DFT results

PBE predicts that Cd3 Hg1 Mg2 Te6 (Cm) has an effective mass of electrons of 0.08 m₀. PBEsol gives rutile GeO2 (P42/mnm) (biaxial ε_∥ = +1%, (100) plane) an effective mass of electrons of 0.22 m₀. PBE gives Cs4 F12 Pd1 Pt1 (R-3m) an effective mass of electrons of 6.75 m₀. PBE gives Ca2 O6 Ti1 Zr1 (Pmm2) (remark: doubtful) an effective mass of electrons of 1.03 m₀.